Task: estimate the Boltzmann equation in r2SCAN, with Sr's mass set to 40 result for monoclinic AlLu3SrSiO9 (space group P2_1/c) (temperature: 300, mass of: Sr, mass: 40.0).
Answer: r2SCAN Boltzmann-transport lattice thermal conductivity κ_lat at room temperature, averaged over x, y and z, with the mass of one element artificially changed 1.74 W/mK, maximum directional κL at room temperature from the r2SCAN phonon Boltzmann transport equation with one element's mass modified 1.88 W/mK, r2SCAN BTE phonon thermal conductivity κph in the direction of poorest heat conduction at room temperature, with one element assigned a different mass 1.47 W/mK, ratio of maximum to minimum directional lattice thermal conductivity at room temperature from the Boltzmann transport equation with r2SCAN and an altered atomic mass for one element 1.28, r2SCAN BTE isotope-pure κph at room temperature, averaged over directions, with one element assigned a different mass 1.74 W/mK and mean relative phonon linewidth at room temperature (BTE, r2SCAN, one element's mass changed) 2.80 %

Task: estimate the r²SCAN result for YCu6Si2 (space group P4/mmm).
Answer: density 7.04 g/cm3, E_compound − E_competing phases 40 meV per atom, cohesive energy 4.40 eV atom⁻¹ and density of states at the Fermi level 0.33 per eV per atom